| formula | system | method | remark | binding energy Eb of the hafnium 4f7/2 level with respect to the vacuum level of the surface without adsorbates (calibrated to one measured line) [eV] |
|---|---|---|---|---|
| bare amorphous HfO2 | Hf atom (in Cl3Hf; bonded to 3 Cl, and to 2 O of the surface) of reacted HfCl4 (split into Cl3Hf (on Hf and O) and Cl (on Hf)), coverage 0.84 per nm² | r²SCAN ΔSCF on r²SCAN+rVV10 geometries | its lab check passed, but had no case like this; one small patch, and a learned potential made the glass; its calibration, in a metal, may not carry over; other products may be lower; less sure for a transition metal in a compound | 22.33 |